Compound & Case & Functional & Remark & Reaction enthalpy at 298 K [eV] \\
\hline
reaction MoH2Cp2(g) + 10 HCOOH(g) → Mo(s) + 20 CO(g) + 16 H2(g) & - & ωB97M(2) with measured sublimation enthalpies & the same calculation in ωB97M-V missed its lab check & 14.05 \\
reaction Ru(CH2CHCHCH2)(PhEt)(g) + 8 H2O(g) → Ru(s) + PhEt(g) + 4 CO2(g) + 11 H2(g) & PhEt: ethylbenzene & CCSD(T) with measured sublimation enthalpies & - & 2.27 \\